Calculated properties

* HfO2/SiO2 bilayer on (001) silicon, Si atom (bonded to 3 O at 1.61 to 1.62 Å and 1 Si at 2.35 Å; bonded to the added O; 0.1 Å into the Si from the Si/SiO2 interface at the channel's upper face) at interstitial O (charge 0; 1.4 Å into the amorphous SiO2 from the Si/SiO2 interface at the channel's upper face) in a stack: PBEsol ΔSCF on HSE06 geometries (remark: atoms' shifts narrowly missed their lab check; one small model of the interface; atoms move off their sites; the frozen core made Si's shifts 12% too large in test molecules) E_B(Si 2p, with defect) − E_B(Si 2p, same atom without defect) 0.41 eV, initial-state contribution to the Si 2p core-level shift relative to the same atom without the defect -0.11 eV, final-state relaxation contribution to the Si 2p BE shift vs. the same atom with no defect 0.52 eV
* nitrogen-containing SiO2 on the (001) surface of silicon, Si atom (bonded to 3 O at 1.61 to 1.62 Å and 1 N at 1.73 Å; 2.1 Å from the defect's centre; 1.7 Å into the amorphous SiO2 from the interface) at an N dangling bond (backed by two Si) with added F (charge 0; 2.1 Å into the amorphous SiO2 from the interface) in a stack: r2SCAN ΔSCF on HSE06 geometries (remark: atoms' shifts narrowly missed their lab check; one small model of the interface; the frozen core made Si's shifts 12% too large in test molecules) E_B(Si 2p, with defect) − E_B(Si 2p, same atom without defect) 0.20 eV